orthorhombic MnNi₃Al₄ in Pmmm, no. 47 was studied in r2SCAN, where its average QTAIM charge of Mn equals -1.16 e, its average QTAIM charge of Ni equals -1.80 e and its average QTAIM charge of Al equals 1.64 e.
Within r2SCAN shifted to the HSE06 gap, trigonal Cs₃Tl(SeO₃)₂ in P-3m1, no. 164 is found to have a long-wavelength refractive index of 1.79, an electronic part of the relative permittivity (εel) of 3.22, a n(589 nm) of 1.84, a Δn(λ → ∞) of 0.091, a birefringence value (Δn) at λ = 589 nm of 0.101 and an Abbe number of 25.
triclinic Cu₂NiV₃(PO₄)₆ in P1, no. 1 was studied in r2SCAN+U, where its site-resolved magnetic moment (Ni) equals 1.71 μ_B.
Within r2SCAN shifted to the HSE06 gap, trigonal Np₂ONS in P3m1, no. 156 is found to have a computed absorption onset relative to the band gap of 0.10 eV, a direct absorption onset at α = 10 μm⁻¹ of 1.36 eV, a direct optical absorption coefficient α at λ = 589 nm of 38 per μm and an ideal solar cell efficiency for a 0.5 μm thick absorber with direct absorption only of 29.5 %.
Within r2SCAN, monoclinic CuAg₂Au₈ in C2/m, no. 12 is found to have a minimum Cu–Au interatomic distance of 2.81 Å, a shortest Au–Au bond length of 2.82 Å and a shortest Ag–Ag bond length of 2.89 Å.
Within r2SCAN+rVV10 shifted to the HSE06 gap, triclinic C₆H₉BrN₂O₆P₂ in P-1, no. 2 is found to have a refractive index n for 589 nm light polarised nearly normal to the b–c plane of 1.57, a principal refractive index at 589 nm (axis inclined 23° to c) of 1.74 and an index of refraction at 589 nm along a principal axis tilted 37° from b of 1.95.
rhombohedral Sc₂ZrN₂ in R-3m, no. 166 was studied in r2SCAN, where its reflectance at 450 nm equals 46 %, its reflectance at 550 nm equals 51 %, its reflectance at 633 nm equals 54 % and its reflectance at 650 nm equals 56 %.
orthorhombic Ti₃GaC in Pmmn, no. 59 was studied in r2SCAN, where its minimum Ti–C interatomic distance equals 2.11 Å, its shortest Ti–Ti bond length equals 2.71 Å and its minimum Ti–Ga interatomic distance equals 2.73 Å.
Within r2SCAN, SrGe2O3S2 in P21/c is found to have an avg. Bader vol. (Sr) of 19.2 Å^3, an avg. Bader vol. (Ge) of 9.5 Å^3, an avg. Bader vol. (O) of 15.1 Å^3 and an avg. Bader vol. (S) of 32.7 Å^3.
Within HSE06, MgPdSn in P-62m is found to have a computed band gap of 0.00 eV.
Within r2SCAN, orthorhombic Ca₃Ir₂Ga₃ in Pnma, no. 62 is found to have an Ir 5d orbital occupancy per atom of 8.3, a centroid of the occupied Ir 5d PDOS (EF = 0) of -2.65 eV, a Ga 4s orbital occupancy per atom of 1.4, a centroid of the occupied Ga 4s PDOS (EF = 0) of -6.60 eV, a Ga 4p orbital occupancy per atom of 2.5 and a centroid of the occupied Ga 4p PDOS (EF = 0) of -2.62 eV.
hexagonal LaHS in P6₃/mmc, no. 194 was studied in r2SCAN, where its occupied S 3p band center relative to the valence band maximum equals -1.40 eV.
Within r2SCAN, monoclinic NaLiThS₃ in P2₁/m, no. 11 is found to have a formation energy from the elements of -1.87 eV per atom.
monoclinic Y₆CN₂S₃ in C2/m, no. 12 was studied in r2SCAN, where its average QTAIM charge of Y equals 1.84 e, its average QTAIM charge of C equals -2.36 e, its average QTAIM charge of N equals -2.03 e and its average QTAIM charge of S equals -1.53 e.
monoclinic Li₂Nb₄O₁₁ in C2/m, no. 12 was studied in r2SCAN+rVV10 shifted to the HSE06 gap, where its direct absorption onset at α = 1 μm⁻¹ equals 4.33 eV, its computed absorption onset relative to the band gap equals 0.14 eV, its direct absorption onset at α = 10 μm⁻¹ equals 5.09 eV, its direct optical absorption coefficient α at λ = 589 nm equals 0.00 per μm and its ideal solar cell efficiency for a 0.5 μm thick absorber with direct absorption only equals 0.0 %.
orthorhombic SrRhAl₄ in Pmma, no. 51 was studied in r2SCAN, where its avg. Bader vol. (Sr) equals 19.3 Å^3, its avg. Bader vol. (Rh) equals 37.4 Å^3 and its avg. Bader vol. (Al) equals 15.5 Å^3.
orthorhombic Y₅AsP₄ in Immm, no. 71 was studied in r2SCAN, where its Y 4d orbital occupancy per atom equals 1.9, its As 4s orbital occupancy per atom equals 1.5, its centroid of the occupied As 4s PDOS (EF = 0) equals -10.27 eV, its As 4p orbital occupancy per atom equals 4.0, its centroid of the occupied As 4p PDOS (EF = 0) equals -2.13 eV and its P 3p orbital occupancy per atom equals 4.0.
rhombohedral Sc₈NSe₃S₃ in R-3m, no. 166 was studied in r2SCAN, where its scandium 3d density of states at the Fermi energy per eV per scandium atom equals 0.64, its nitrogen 2p density of states at the Fermi energy per eV per nitrogen atom equals 0.014, its selenium 4p density of states at the Fermi energy per eV per selenium atom equals 0.044 and its sulfur 3p density of states at the Fermi energy per eV per sulfur atom equals 0.042.
Within r2SCAN, tetragonal Ca₂NiPt₄Si₃ in P-4m2, no. 115 is found to have a plasma frequency ωp of 4.21 eV, a r.m.s. Fermi speed of 4.19 ×10⁵ m/s, a figure of merit ρ0λ of 12.2 ×10⁻¹⁶ Ω m², a minimum unscreened plasma frequency of 3.02 eV, a Drude plasma energy (maximum over directions) of 4.70 eV and a ρλ product along the best axis of 10.0 ×10⁻¹⁶ Ω m².
Within HSE06, MnSe3O9 in Cc is found to have a maximum absolute local magnetic moment on Mn (atomic-sphere integration) of 4.26 μ_B.
C18H4F10O6 in Aea2 was studied in r2SCAN+rVV10, where its F 2p orbital occupancy per atom equals 5.2 and its occupied F 2p band center relative to the valence band maximum equals -5.98 eV.
monoclinic Rb₃K(O₂)₃ in C2/c, no. 15 was studied in HSE06, where its maximum absolute local magnetic moment on O (atomic-sphere integration) equals 0.29 μ_B.
Mn2Co3Ga in Cmmm was studied in r2SCAN, where its avg. Bader vol. (Mn) equals 10.7 Å^3, its avg. Bader vol. (Co) equals 12.4 Å^3 and its avg. Bader vol. (Ga) equals 12.1 Å^3.
cubic Rb₂PdF₆ in Fm-3m, no. 225 was studied in r2SCAN shifted to the HSE06 gap, where its direct absorption onset at α = 10 μm⁻¹ equals 6.41 eV, its direct optical absorption coefficient α at λ = 589 nm equals 0.00 per μm and its ideal solar cell efficiency for a 0.5 μm thick absorber with direct absorption only equals 0.0 %.